Computed values

Calculations on B2TaNbO8 (space group I-4m2) (+2% uniaxial strain along [110], other dimensions held) with LDA (remark: doubtful: the result may have an error that comes from the set-up or the analysis) yield a conduction-band effective mass of 3.57 m₀.
With rev-vdW-DF2, we obtain for PbCdSSe (space group R3m, rhombohedral) a conduction-band effective mass of 0.21 m₀.
With r²SCAN, we obtain for NaLiNb2O6 (space group R3) a conduction-band effective mass of 1.37 m₀.
Calculations on 2H-molybdenum(IV) telluride with rev-vdW-DF2 yield a conduction-band effective mass of 0.49 m₀.
With mBJ, we obtain for SnCSi2O8 (space group Imm2) a conduction-band effective mass of 0.42 m₀.
With r²SCAN, we obtain for MgCdZn₂S₄ (space group Amm2, orthorhombic) (+3.6% biaxial strain in the (010) plane, other dimensions held) a conduction-band effective mass of 0.19 m₀.
Calculations on a 2D form of ordered SnSe₀.₅Te₀.₅ (+3% biaxial strain in its plane) with r²SCAN yield a conduction-band effective mass of 0.13 m₀.
Calculations on a 2D form of InS (indium(II) sulfide) (-1% biaxial strain in its plane) with rSCAN yield a conduction-band effective mass of 0.37 m₀.
With PBEsol, we obtain for MgZnSi₂N₄ (space group P2₁, monoclinic) (+0.8% uniaxial strain along [100]) a conduction-band effective mass of 0.35 m₀.
Calculations on InGa₅P₆ (space group P3m1, trigonal) (+1.8% shear strain between [1-100] and [11-20]) with r²SCAN yield a conduction-band effective mass of 0.19 m₀.
With PBEsol, we obtain for YLaSiGeO7 (space group P1) a conduction-band effective mass of 0.50 m₀.
Calculations on In₂SiGeO₇ (space group Cm, monoclinic) (+0.8% uniaxial strain along [001]) with PBEsol yield a conduction-band effective mass of 0.29 m₀.
With LDA (VWN), we obtain for Al₃PAs₂ (space group I4̄m2, tetragonal) (remark: doubtful) a conduction-band effective mass of 0.33 m₀.
Calculations on NaLaHf2O6 (space group P4/mmm) (at 3 GPa) with PBE (remark: doubtful) yield a conduction-band effective mass of 1.23 m₀.
With PBE, we obtain for LiC (space group Immm, orthorhombic) (+3% biaxial strain in the (010) plane, other dimensions held) a conduction-band effective mass of 0.66 m₀.
Calculations on zircon (ZrSiO₄) with PW91 (remark: doubtful) yield a conduction-band effective mass of 3.04 m₀.
With AM05, we obtain for Mg2GeSnO6 (space group Cc) (+1% biaxial strain in the (100) plane) a conduction-band effective mass of 0.36 m₀.
With LDA, we obtain for TiSiC2 (space group P-4m2) a conduction-band effective mass of 0.49 m₀.
Calculations on CdMg4SSe4 (space group Imm2) with PBEsol+U yield a conduction-band effective mass of 0.18 m₀.
Calculations on SrPbZr₂O₆ (space group I4mm, tetragonal) with optB88-vdW yield a conduction-band effective mass of 0.45 m₀.
Calculations on La₄LuSc₃O₁₂ (space group P1̄, triclinic) (+1.5% shear strain between [010] and [100]) with r²SCAN yield a conduction-band effective mass of 1.44 m₀.
Calculations on KBiO₂ (space group R3̄m, rhombohedral) with PBE yield a conduction-band effective mass of 0.35 m₀.
Calculations on CdBe4S5 (space group R3m) with PBEsol (remark: doubtful) yield a conduction-band effective mass of 0.59 m₀.
With PBE, we obtain for LaScAl₂O₆ (space group P4/mmm, tetragonal) a conduction-band effective mass of 0.76 m₀.